Simulation summary

interstitial Ga atom in the vicinity of the a-HfO2/a-In3GaZn2O8 interface, 0.6 Å into the amorphous In3GaZn2O8 from interface 2, bonded to 6 O at charge +3
functional: HSE06
remark: one site in one model
net spin moment (charge state +3): 0.00 μB
length of the Ga atom's shortest bond, to O (charge state +3): 1.873 Å
intrinsic atomic orbital (IAO) charge of the Ga atom (charge state +3): 0.92 e